Within DD-PBE0 on HSE06 geometries, Al on La's site next to a vacancy of O in hexagonal La2O3 in P-3m1 (charge -1, spin 1/2, on the O site with 4 La at a mean 2.39 Å, about Cs symmetry, nucleus: La with 6 O at 2.35 to 2.86 Å, 3.83 Å from the atom with the most spin) (remark: hardly checked against measurements for such a metal; the orbital term is left out, and may be large; the isotropic part lacks core polarization) is found to have a ¹³⁹La isotropic hyperfine coupling constant of 125 MHz and an anisotropic ¹³⁹La hyperfine coupling constant b (A∥ = a + 2b) of 6.16 MHz.